First-principles data

Calculations on Ca5VO6 (C2/m) (at 300 K) with r²SCAN+U yield an upper cut-off frequency enclosing 50% of the integrated spectral thermal conductivity κ(ω) of 93 1/cm and an upper cut-off frequency enclosing 90% of the integrated spectral thermal conductivity κ(ω) of 237 1/cm.

Calculations on Ba2Bi2O2S3 (C2/m) with HSE06 with spin–orbit coupling yield a number density of carriers of each sign without doping at 900 K of 2e+15 cm⁻³.

Calculations on p-type conduction in ordered Hf<sub>0.5</sub>Ti<sub>0.5</sub>O<sub>2</sub> (Cmmm) with r²SCAN with spin–orbit coupling yield a thermopower at 300 K for a doping level of 1e+18 cm⁻³ of 584 μV K⁻¹, a thermopower at 300 K for a doping level of 1e+19 cm⁻³ of 386 μV K⁻¹, a thermopower at 300 K for a doping level of 1e+20 cm⁻³ of 196 μV K⁻¹ and a thermopower at 300 K for a doping level of 1e+21 cm⁻³ of 58 μV K⁻¹.

With DFT-r2SCAN, we obtain for breathing pyrochlore Cr<sub>4</sub>InCuS<sub>8</sub> (at 300 K) a median mean free path of heat carriers of 170 nm, a κ-weighted median phonon speed of 2.9 km s⁻¹ and a median lifetime of heat-carrying phonons of 47 ps.

Calculations on Zn<sub>4</sub>OS<sub>3</sub> (P-43m) with DFT-r2SCAN yield a Raman shift of the strongest line of 226 1/cm, an area percentage of the strongest Raman peak of 76, an absolute Raman scattering efficiency of the strongest line of 180 ×10⁻⁹ per cm per sr, a total Raman scattering efficiency of 240 ×10⁻⁹ per cm per sr and an orientationally averaged clamped-ion permittivity of 5.38.

With PBEsol with spin–orbit coupling, we obtain for IrRuBaGe<sub>2</sub> (I-4m2) a plasma frequency ω<sub>p</sub> of 3.5 eV, a r.m.s. band velocity at the Fermi level of 0.50 ×10⁶ m/s, a N(E<sub>F</sub>) for both spins of 0.38 per eV per atom, a λ<sub>ep</sub> of 0.24, a transport electron-phonon coupling constant of 0.24 and a median phonon energy weighted by α_tr²F(ω)/ω of 12 meV.

Calculations on Fe2C (Pnnm) with DFT-r2SCAN yield a vibrational contribution to the free energy at 50 K of 63 meV per atom, a vibrational contribution to the free energy at 100 K of 62 meV per atom, a vibrational contribution to the free energy at 200 K of 53 meV per atom, a vibrational contribution to the free energy at 298 K of 36 meV per atom, a vibrational contribution to the free energy at 600 K of -53 meV per atom and a vibrational contribution to the free energy at 1000 K of -226 meV per atom.

Calculations on La2ScTaO7 (No. 74) with DFT-r2SCAN yield a vibrational contribution to the free energy at 50 K of 59 meV per atom, a vibrational contribution to the free energy at 100 K of 57 meV per atom, a vibrational contribution to the free energy at 200 K of 46 meV per atom, a vibrational contribution to the free energy at 298 K of 27 meV per atom, a vibrational contribution to the free energy at 600 K of -69 meV per atom and a vibrational contribution to the free energy at 1000 K of -252 meV per atom.

With r²SCAN+U, we obtain for GaCoTeO<sub>6</sub> (P4<sub>2</sub>nm) a maximum longitudinal piezoelectric coefficient e<sub>33</sub>* of 0.15 C/m², a largest longitudinal piezoelectric modulus d of 0.5 pC/N, a maximum piezoelectric strain constant in shear of 1.2 pC/N, an unsigned hydrostatic piezo coefficient d<sub>h</sub> of 0.2 pC/N, a highest longitudinal piezoelectric coefficient g of 5.4 mV m/N and a largest electromechanical coupling k_t² of 0.1 %.

Calculations on electrons in Ba3(PSe4)(PO4) (P-1) with HSE06 with spin–orbit coupling yield a thermopower at 300 K for a doping level of 1e+18 cm⁻³ of -503 μV K⁻¹, a thermopower at 300 K for a doping level of 1e+19 cm⁻³ of -309 μV K⁻¹, a thermopower at 300 K for a doping level of 1e+20 cm⁻³ of -137 μV K⁻¹ and a thermopower at 300 K for a doping level of 1e+21 cm⁻³ of -12 μV K⁻¹.

With DFT-HSE06, we obtain for AlCs<sub>3</sub>Ge<sub>2</sub>O<sub>7</sub> (C2/c) a high-frequency dielectric constant of 2.64, a refractive index n of 1.62, an optical anisotropy Δn of 0.023, a sub-gap reflectivity R of 0.057 and an α<sub>el</sub> of 21.6 Å³ per formula unit.

With DFT-r2SCAN, we obtain for Bi6MoO12 (R-3) an average energy of the polar longitudinal-optic modes of 56 meV.